Calculated properties

Co4Cu5AgAl4 in P-1 / MACE-MPA-0 (machine-learned potential) (remark: doubtful: the cell and its end members may not have kept one structure) / energy of mixing ΔE_mix (reference states: Co2Ag3Al2 and Co2Cu3Al2, both in space group C2/m) 10.53 meV/atom
Co4Cu3Ag3Al4 in P-1 / r²SCAN (remark: doubtful: the cell and its end members may not have kept one structure) / energy of mixing ΔE_mix (reference states: Co2Ag3Al2 and Co2Cu3Al2, both in space group C2/m) 46.32 meV/atom